DFT results

Crystal; Case; Method; Remark; Result
clean RuAl(110) slab; "surface Ru atom (bonded to 6 Al and 4 Ru, and to F of the adsorbate; level with the adsorbate-free surface's top heavy atom) beside reacted HF (split into F (on Al and Ru) and H (on Ru)), surface coverage 1.00 nm⁻²"; RPBE ΔSCF on r2SCAN+rVV10 geometries; "its lab check passed, but had no case like this; its calibration, in a metal, may not carry over; other products may be lower"; core-level Ru 3d5/2 binding energy (from the Fermi level, calibrated to one measured line) 278.54 eV
pristine ruthenium (0001) substrate; "surface Ru atom (bonded to 9 Ru, and to N of the adsorbate; 0.1 Å above the adsorbate-free surface's top heavy atom; one of 3 alike) beside reacted W(NtBu)2(NMe2)2 (split into C10H24N3W (on Ru) and C2H6N (on Ru)), surface coverage 0.63 nm⁻²"; RPBE ΔSCF on r2SCAN+rVV10 geometries; "its lab check passed, but had no case like this; other products may be lower"; "core-level Ru 3d5/2 binding energy (from the Fermi level, calibrated to one measured line) 279.87 eV; core-level Ru 3d5/2 binding-energy shift (relative to the substrate's own line) -0.13 eV"
clean C54-TiSi₂(001) slab; Ru atom (bonded to 4 O, and to Si of the surface) of intact adsorbed RuO4, surface coverage 0.64 nm⁻²; PBEsol ΔSCF on r2SCAN+rVV10 geometries; "its lab check passed, but had no case like this; the thin slab distorts; the surface is metastable, as it has a lower form; partly dissociated, with a bond stretched by over 18%; its calibration, in a metal, may not carry over; at best metastable, as a reacted form is lower; a bond of the surface opens; less sure for a transition metal in a compound"; core-level Ru 3d5/2 binding energy (from the Fermi level, calibrated to one measured line) 279.79 eV